1. KNa2Au3P2 (No. 166), shear strain of +1.5% between the [1-100] and [0001] directions: HSE06 hybrid DFT computed energy band gap 0.9 eV
2. TiTaCN (No. 157), keeping the VTaCN lattice: HSEsol computed energy band gap 0.0 eV